First-principles data

## Ti$_{2}$AlN(0001) [P6$_{3}$/mmc] contact on Xe(111) [Fm$\bar{3}$m]
r2SCAN+rVV10 with HSE06 band edges results
remark: this method failed a lab check: a barrier's change between two metals on one substrate
electron Schottky barrier: 3.38 eV
hole Schottky barrier: 3.59 eV

## NaBr(100) [Fm$\bar{3}$m] on KDyS$_{2}$(0001) [R$\bar{3}$m], coincidence cell 2
r2SCAN+rVV10 results
ideal work of separation (W$_{sep}$): 0.317 J m⁻²
shortest interatomic distance across the interface: 2.82 Å
interface dipole: 2.13 eV

## 2D heterostructure PtTeS/HfSe$_{2}$
r2SCAN+rVV10 with HSE06 band edges results
band offset CBM(top layer) − CBM(bottom layer): -0.443 eV

## NbGa$_{3}$(001) [I4/mmm] contact on ZnS(100) [F$\bar{4}$3m]
r2SCAN+rVV10 with HSE06 band edges results
remark: this method failed a lab check: a barrier's change between two metals on one substrate
electron Schottky barrier: 1.35 eV
hole Schottky barrier: 2.06 eV